{"formula": "(2×1) reconstruction of clean Si(001)", "case": "band of the Si-B stretch of BH2 bonded to Si (mixed with the motion of the slab's own bonds; one mode per cell) at the reacting site after the step BH3(g) → BH2* + H* (at the two atoms of one dimer (bare Si and bare Si)), 2.4 nm² cell", "xc": "rev-vdW-DF2", "remark": "not checked against measurements; the product may have lower forms", "per-cell infrared absorption intensity for light polarized normal to the surface [km/mol]": 0.8}
{"formula": "SiO₂(101) (α-cristobalite, 4.9 single silanols/nm²)", "case": "band of the Si-O stretch of OH bonded to Si (mixed with the bend of OH bonded to Si; motion of the slab's own bonds; one mode per cell) at the reacting site before the step Hf-O-H* + SiH3(NiPr2) → Hf-O-SiH3* + HNiPr2 (earlier: HfCl4 binds at O-H and loses Cl as HCl, then H2O replaces the grafted group's Cl with OH, releasing HCl (three times)), 1.6 nm² cell", "xc": "r2SCAN+rVV10", "remark": "not checked against measurements", "per-cell infrared absorption intensity for light polarized normal to the surface [km/mol]": 60}